Computed values

We ran r2SCAN+rVV10 on HfTiS4 [P2/m] and found that its exfoliation energy is 19.6 meV/Å², its exfoliation energy is 70 meV/atom, its layer ionisation energy is 6.40 eV and its layer electron affinity is 5.70 eV.